BaSiS3 (space group No. 12), on the lattice of BaSiSe3 / HSE06 / average distance from each atom to its closest neighbor: 2.338 Å / average S-site bond length (first coordination sphere): 2.138 Å
V3GaC (space group Pm-3m), on the lattice of Ti3GaC / r²SCAN / average distance from each atom to its closest neighbor: 2.245 Å / mean V-site bond distance (CN = 2): 2.073 Å
MgAsP (space group No. 21), +2.25% shear strain between [001] and [010] / HSE06 / average distance from each atom to its closest neighbor: 2.378 Å / shortest P nearest-neighbour distance: 2.202 Å / longest P–neighbour distance in the first coordination sphere: 2.616 Å
MnS (space group No. 136), on the lattice of CdS / GGA-PBEsol / average distance from each atom to its closest neighbor: 2.522 Å / mean Mn-site bond distance (CN = 4): 2.530 Å
Ga2PAs (space group No. 123), on the lattice of In2PAs / r²SCAN / average distance from each atom to its closest neighbor: 2.796 Å / mean Ga-site bond distance (CN = 6): 2.797 Å
CrC2 (space group No. 191), on the lattice of CrB2 / GGA-PBEsol / average distance from each atom to its closest neighbor: 1.888 Å / mean C-site bond distance (CN = 3): 1.708 Å
L12 Fe3Pt, +1% biaxial strain in the (111) plane, other dimensions held / r²SCAN / average distance from each atom to its closest neighbor: 2.655 Å / shortest Fe nearest-neighbour distance: 2.655 Å / longest Fe–neighbour distance in the first coordination sphere: 2.673 Å
ZrMo2O8 (space group P-3m1), +2% uniaxial strain along [1-100], other dimensions held / HSE06+D3 / average distance from each atom to its closest neighbor: 1.774 Å / shortest Zr nearest-neighbour distance: 2.080 Å / longest Zr–neighbour distance in the first coordination sphere: 2.089 Å